Calculated properties

[rev-vdW-DF2] CH3CHCHC(CH3)O* on Al-terminated NiAl(100) (remark: this method missed its lab check on binding energies): Gibbs adsorption energy within the harmonic approximation at 200 °C and 10 Pa = -1.89 eV, Gibbs adsorption energy within the harmonic approximation at 300 °C and 10 Pa = -1.59 eV, Gibbs adsorption energy within the harmonic approximation at 400 °C and 10 Pa = -1.29 eV
[RPBE] diffusion of the pair of substitutional Cl and a vacancy on Si sites along the (211) twin boundary in C11b MoSi2 (remark: not checked against measurements): E_segr vs the same defect in bulk MoSi2 (<0 = bound) = -1.81 eV
[a mean-field microkinetic model on r²SCAN+rVV10//rev-vdW-DF2 (worse than guessing on published processes)] thermal ALD of RuAl on Al-terminated RuAl(100) from Ru(acac)3, then Al(CH3)3, then H2, doses: 10 Pa for 2 s then 100 Pa for 10 s then 100 Pa for 10 s, with 5 s purges, acac: acetylacetonate (remark: this model missed its lab check; the model has no sink for the precursor's carbon, so any that stays limits growth; saturation is unsure, as dense layers rebuild the surface; no growth of RuAl, with solid C favoured; that may be false, as this functional puts deposition too far uphill): net growth per cycle (GPC) of Ru at 100 °C = 0.00 atoms/nm²
[r²SCAN ΔSCF on HSE06 geometries] Hf0.5Zr0.5O2 (orthorhombic, (100) orientation) on Al2O3 (amorphous), Al atom (bonded to 5 O at 1.82 to 2.02 Å; 2.9 Å from the defect's centre; 2.3 Å into the amorphous Al2O3 from the interface) at interstitial O (charge 0; 4.1 Å into the amorphous Al2O3 from the interface) in a stack (remark: atoms' shifts narrowly missed their lab check; one small model of the interface; the alloy is an ordered stand-in; a lower structure may be missing; the frozen core made Al's shifts 12% off in test molecules): core-level shift (CLS) of Al 2p from its mean binding energy inside the pristine (defect-free) amorphous Al2O3 = 0.51 eV
[r²SCAN ΔSCF on r²SCAN+rVV10 geometries] Cu(111) (clean surface), O atom (in H3OSi; bonded to H and Si) of reacted SiH3(OH) (split into H3OSi (on Cu) and H (on Cu)), 1.14 nm⁻² coverage (remark: not checked against measurements; other products may be lower): O 1s BE shift (adsorbate-free surface WF added, ref. O bound to H and Si in SiH3(OH) gas) = -2.74 eV, initial-state part of the O 1s shift (relative to O bonded to H and Si in gaseous SiH3(OH), after adding the adsorbate-free surface's work function) = 0.37 eV, final-state (screening) part of the O 1s shift (relative to O bonded to H and Si in gaseous SiH3(OH), after adding the adsorbate-free surface's work function) = -3.11 eV
[r²SCAN with HSE06 band edges] boron nitride (space group #216), tantalum in an interstitial position (remark: a lower state may be missing; an unsure finite-size correction; the guest may have taken a host atom's site; such peaks were too low in GaN): emission peak energy for radiative electron capture in charge state +3 = 3.06 eV
[r²SCAN-D4/SMD//B3LYP-D4] aqueous oxidation of the Si-Sb bond of SiH2(OH)-SbH2 (a cluster model of antimony-doped silicon) by H2O2 with F⁻, multi-step oxidation pathway, 3 extra explicit waters, 1 mol L⁻¹ pre-associated etchant (remark: this method missed its lab check; a structure keeps a stray imaginary mode): Gibbs energy change ΔG for forming the prereaction complex from the separated reactants at 25 °C = 4.2 kJ mol⁻¹
[r²SCAN+rVV10 with HSE06 band edges] Ge4Se3S (space group P-1), Si on Se's site, an ordered alloy, on the 2i site with 3 Ge neighbours at a mean 2.57 Å (remark: a further charge may be stable): q_min (lowest stable charge state) = -2 e
[r2SCAN] a-In–Ga–Zn–O with cation ratio In:Ga:Zn = 4:1:1, Ga atom (bonded to 4 O; 2.79 Å from the defect) at an O vacancy holding two H (charge +2; as one H on metal and a hydroxyl; the missing O was bonded to 3 In and 1 Zn; nearest metals In at 2.1 Å, In at 2.3 Å, Zn at 2.3 Å, In at 2.6 Å and Ga at 3.3 Å) (remark: not checked against measurements; a learned potential made the glass; without the cell's charged background, about 0.2 eV higher per unit of positive charge; with the core hole its sign may differ): Ga 1s XPS binding energy shift (initial-state approximation) referenced to the mean of all Ga sites in the defect-free film = 0.06 eV, initial-state contribution to the Ga 1s binding energy shift, referenced to the same atom with no defect present = 0.15 eV
[TASK] near-interfacial O_i defect in an a-Al2O3/a-InGa3Zn2O8 stack, 2.2 Å into amorphous InGa3Zn2O8 from interface 1, bonded to 1 Al + 1 In + 1 Zn at charge +2 and to 2 Al + 1 Ga + 1 Zn at charge -2 (remark: one site in one model; a metastable level in HSE06; the glass itself may hold the carrier; the defect moves or rebonds away from this site; not converged with the cell's size; the same calculation in HSE06 missed its lab check): (+2/+1) charge transition level above the VBM of amorphous InGa3Zn2O8 = 0.29 eV
[RPBE//r²SCAN+rVV10] fluorinated α-Al2O3(0001), with 15.3 F per nm², ligand transfer F* + AlCl2(CH3) → Cl* + AlFCl(CH3), which hands Cl to a top Al atom (originally bonded to 3 O and 3 F), 1.37 nm² cell (remark: r2SCAN+rVV10 missed its lab check on barriers; a surface atom is also pulled from its site; the product has a lower form): overall activation barrier including product desorption (maximum energy increase from any state to a subsequent one) = 1.95 eV
[DD-RSH-CAM] cubic scandium oxide, bromine-on-oxygen substitution (remark: a further charge may be stable; this method missed its lab check): q_min (lowest stable charge state) = -1 e
[RPBE//rev-vdW-DF2] AlH(CH3) adsorbed on Al-terminated θ-CuAl2(001) precovered with 2.2 dmap per nm², 1.83 nm² cell, dmap: 1-dimethylamino-2-propoxide (remark: the same calculation in rev-vdW-DF2 missed its lab check on clean surfaces; the surface itself rearranges): formation energy with respect to solid Al and gas-phase CH4 = 0.48 eV
[r²SCAN molecular dynamics] initially bare monoclinic HfO2(-111), then modified (O replaced by S: 5.3 per nm²), recoil ejection of HfS3 from the surface, kick along the outward normal to the group HfS3 as a whole with ligands that it shared with its neighbours, which has 3 Hf-O and 5 S-Hf bonds to the surface and whose Hf lies 1.44 Å below the highest atom, 1.31 nm² cell at 0 K, one trajectory after a recoil of 17.5 eV, the departing fragment being the kicked atoms with any ligands that hung on them, less any that have broken away: vertical rise of the escaping fragment at 176.72 fs = 3.53 Å, vertical rise of the escaping fragment at 194.71 fs = 4.18 Å, vertical rise of the escaping fragment at 223.99 fs = 4.51 Å, vertical rise of the escaping fragment at 271.9 fs = 5.02 Å
[LDA] Na and Ga co-doped wurtzite ZnO (8.33% and 8.33% of cation sites, respectively), zero pressure, single Zn40Na4Ga4O48 SQS realization, uniform (no nucleation or domain walls) switching through the layered hexagonal structure (remark: not checked against measurements): ferroelectric switching barrier = 80.2 meV per formula unit, energy difference between the reversed and initial states at fixed dopant positions = 4.1 meV per formula unit, c-axis spontaneous polarization, half the polarization change on switching = 86.1 μC/cm²
[HSE06 on r²SCAN geometries] amorphous Ga-Zn-O with Ga:Zn = 1:1, O atom (bonded to 1 Ga and 3 Zn; 2.88 Å from the defect) at interstitial H (charge -1; as a hydroxyl; nearest metals Zn at 2.2 Å, Zn at 2.3 Å, Ga at 2.4 Å, Ga at 2.5 Å and Zn at 2.6 Å) (remark: such values missed their lab check; a learned potential made the glass; metals trap two of the electrons; includes a lasting rearrangement of the glass): C_Q(¹⁷O) = -2.82 MHz
[LAK on r²SCAN geometries] amorphous Ga2O3, O atom (of those within 4 Å) whose 1s level changes most at interstitial H (charge -1) (remark: such values missed their lab check; a learned potential made the glass; some sites aren't minima in HSE06; some sites include a lasting rearrangement of the glass; most sites probably have a lower form): absolute value of C_Q(¹⁷O), averaged over 33 sites = 4.41 MHz, lower end of the range of ¹⁷O C_Q magnitudes across 33 sites = 2.02 MHz, 33-site maximum of the magnitude of C_Q = eQV_zz/h for O-17 = 6.10 MHz, 1σ spread in the magnitude of C_Q(¹⁷O) across 33 sites = 0.99 MHz
[binary-encounter-Bethe (BEB) theory on Hartree-Fock orbitals with an ωB97M-V threshold] gaseous GeH3(iBu), name: isobutylgermane (remark: this method missed its lab check): total electron ionization (EI) cross-section maximum = 15.1 Å²
[r²SCAN-D4/SMD//B3LYP-D4 with no outer waters] exchange equilibrium [Hf(OH)6]^2- + C6H6O <=> [Hf(C6H5O)(OH)5]^2- + H2O in aqueous medium, ligand, in any protonation state: phenolate (remark: not checked against measurements, and ωB97M-V/SMD's mean absolute error on binding constants is 9.3 log units): log_10 K (25 °C) = 3.2
[PBEsol] β-Si3N4(0001) with NH2 and NH coverages of 6.0 and 6.0 nm⁻², band of the N-H stretch of weakly hydrogen-bonded NH bonded to two Si (one mode per cell) at the reacting site before the step N-H* + Ru(EtCp)(dmpd) → N-Ru(EtCp)* + Hdmpd (dmpd = 2,4-dimethylpentadienyl), cell covering 1.5 square nanometres (remark: not checked against measurements; rough, from few k-points): integrated IR absorption intensity per cell, summed over both in-plane polarisations = 430 km/mol
[PBEsol on r²SCAN geometries] Li_i in amorphous TaC, atom relaxed after insertion at the largest voids, unweighted mean over sites (remark: not checked against measurements; a learned potential made the glass; the glass settled further at some sites; an estimate, as the glass settled further at some sites): heat of solution relative to bulk Li = -1.16 eV
[LC-ωPBE-D3(BJ)/SMD//B3LYP-D4 with no outer waters] aqueous conversion of [Cu(HO2)(H2O2)(O2)(H2O)] (square planar, triplet, ligand bound by 2 O and 1 OH, protonated at O ×2 and coordinated O) to [Cu(HO2)(H2O2)(O2)(H2O)] (square pyramidal, singlet, ligand bound by 3 O and 1 OH, protonated at O ×2 and coordinated O), ligand, in any protonation state: peroxide (remark: not checked against measurements; a ligand is largely a radical, so the oxidation state is only formal): standard ΔG at 25 °C = 39.1 kJ mol⁻¹
[optB86b-vdW on r²SCAN geometries] Al3 Ni2 (space group #164), vacancy-mediated tin diffusion, solute Sn substituted for Ni plus an Ni vacancy as the starting pair, whose minimum-energy configuration has Sn on the Al site, rich conditions bounded by the pure elements or by vacancies forming spontaneously, ignoring competing phases (remark: the same calculation in r2SCAN missed its lab check; an upper bound; diffusion in real samples may be far faster): diffusion activation energy at the equilibrium vacancy concentration under Ni-rich conditions = 3.24 eV, diffusion activation energy at the equilibrium vacancy concentration under Al-rich conditions = 1.70 eV
[r2SCAN] amorphous Ga-Zn-O with Ga:Zn = 2:1, Ga atom (bonded to 5 O at 1.85 to 2.02 Å), melt-quench model no. 4, without defects (remark: such values missed their lab check; a learned potential made the glass): ⁷¹Ga quadrupole coupling constant (C_Q) = 8.0 MHz, EFG tensor asymmetry = 0.70
[r2SCAN] ZrN (space group Fm-3m), S trapped at a vacancy of Zr (remark: not checked against measurements; the lowest interstitial has a host atom off its site, which may take a high barrier to reach; in the undisturbed crystal it would dissolve less, bind to vacancies much more strongly and perhaps move faster; the small cell strains the interstitial, raising its energy): log₁₀ c_v for 50% S trapping at 100 °C (c_v in vacancies per host atom) = -23.8, log₁₀ c_v for 50% S trapping at 400 °C (c_v in vacancies per host atom) = -13.3, log₁₀ c_v for 50% S trapping at 800 °C (c_v in vacancies per host atom) = -8.4
[PBEsol on HSE06 geometries] HfO2 on GaN(0001), N dangling bond (backed by three Ga) (charge -1; 0.9 Å into the GaN from the interface at the N face (000-1) of GaN; nearest its centre are N at 0.0 Å, Ga at 1.9 Å and Ga at 1.9 Å) in a stack (remark: atoms' shifts narrowly missed their lab check; one small model of the interface): defect-induced initial-state N 1s CLS of a single atom at 0.0 Å from the centre of the defect = -1.20 eV, defect-induced ΔE_B(Ga 2p) (initial state, one atom 1.9 Å from the defect center, 3rd highest of 3 distinct values there) = -0.61 eV, defect-induced Ga 2p BE shift without final-state effects (one atom 1.9 Å from the defect center, 2nd highest signed value of the 3 site types there) = -0.51 eV, defect-induced chemical shift of the gallium 2p binding energy (initial state, one atom, highest value among 3 environments at 1.9 Å from the defect centre) = -0.42 eV, defect-induced initial-state Hf 4f CLS of a single atom at 2.6 Å from the centre of the defect = -0.14 eV, defect-induced N 1s XPS binding energy shift in the initial-state approximation, averaged over 2 atoms located 3.0 Å from the center of the defect = -0.33 eV
[r2SCAN] aluminum (space group #225), helium in an interstitial position, lowest-energy site, He coordinated by 6 Al, relative to He gas (remark: not checked against measurements): heat of solution without zero-point correction = 3.83 eV, ZPE-corrected solution energy = 3.92 eV
[rev-vdW-DF2] Ni(CH2CHCH2)2* → Ni(CH2CHCH2)(CH2CHCH)* + H* on Cl-precovered, Si-terminated NiSi2(111) (7.8 Cl/nm²), 1.15 nm² of surface per periodic cell (remark: this method missed its lab check on clean surfaces' barriers; it may split as it lands; the surface itself rearranges; the layer rearranges into a higher form than its reference, and a lower one may exist): E_a from the adsorbed reactant = 2.14 eV
[r²SCAN-D4//ωB97X-D3(BJ)] product adduct in the gas-phase ligand-exchange reaction of VCl4 with BH3 to give VHCl3 and BH2Cl, doublet state (remark: not checked against measurements): relative enthalpy ΔH at 298 K (isolated reactants taken as zero) = -69.9 kJ mol⁻¹
[DD-PBE0 on HSE06 geometries] diamond-cubic germanium (space group #227), substitutional carbon dopant adjacent to a substitutional sulfur dopant, at the measured lattice, charge +1, spin 1/2, about C3v symmetry, nucleus: S with 3 Ge at 2.40 Å, part of the defect, 3.29 Å from the atom with the most spin (remark: the isotropic part lacks core polarization): isotropic component of the sulfur-33 hyperfine interaction = 27.0 MHz, anisotropic ³³S hyperfine parameter b (A∥ = a + 2b) = 0.91 MHz
[r2SCAN] 2H-tungsten diselenide (space group #194), oxygen-on-selenium substitution adjacent to a tungsten vacancy, 2H polytype, at the measured lattice, charge -1, Cs symmetry, atom: the defect's O, with 2 W as neighbours (remark: the ground state's spin is unsure): single-atom spring constant k_max along the stiffest direction with all other atoms clamped = 20.2 eV/Å², middle eigenvalue of the on-site force-constant matrix with all other atoms held fixed = 12.2 eV/Å², on-site force constant along the softest direction (all other atoms fixed) = 5.29 eV/Å²
[HSE06] interstitial O near the interface of amorphous HfO2 on amorphous In2O3, 6.9 Å into the amorphous In2O3 from interface 1, bonded to 2 O at charge +2, bonded to 4 In at charge -2 (remark: one site in one model; a metastable level; the glass itself may hold the carrier; its depth differs with its charge; this method missed its lab check): (+1/0) charge transition level above the VBM of amorphous HfO2 = 1.49 eV, (+1/0) charge transition level below the CBM of amorphous HfO2 = 4.06 eV, (-1/-2) charge transition level above the VBM of amorphous In2O3 = 1.20 eV, (-1/-2) charge transition level below the CBM of amorphous In2O3 = 0.84 eV, (-1/-2) charge transition level above the VBM of amorphous HfO2 = 1.38 eV, (-1/-2) charge transition level below the CBM of amorphous HfO2 = 4.17 eV